First-principles data

When a Cl atom (bonded to Al; accepting an H bond from N; one of 3 alike) of intact adsorbed AlCl3 on β-Si3N4(10-10) (4.5 NH2/nm², 4.5 NH/nm²) (coverage 0.76 per nm²) is calculated with r2SCAN+rVV10, the bond length Cl-Al is 2.26 Å, the hydrogen-bond length from H to its acceptor (accepted from N) is 2.41 Å and the height above the adsorbate-free surface's top heavy atom is 0.8 Å. When a Cl atom (in AlCl2; bonded to Al, and to Ga of the surface) of reacted AlCl3 (split into AlCl2 (on Ga and N) and Cl (on Ga)) on bare GaN(10-10) surface (coverage 1.01 per nm²) is calculated with r2SCAN+rVV10 (remark: other products may be lower), the bond length Cl-Al is 2.24 Å, the bond length Cl-Ga (to the surface) is 2.49 Å and the height above the adsorbate-free surface's top heavy atom is 2.3 Å. We ran r2SCAN+rVV10 on a Cl atom (bonded to Al, and to Ir of the surface) of intact adsorbed AlMeCl2 on Ir(111)-(2×2)-O (θ = 1/4, fcc sites) (coverage 0.98 per nm²) (remark: at best metastable, as a reacted form is lower) and found that its bond length Cl-Al is 2.30 Å, its bond length Cl-Ir (to the surface) is 2.43 Å and its height above the adsorbate-free surface's top heavy atom is 1.2 Å.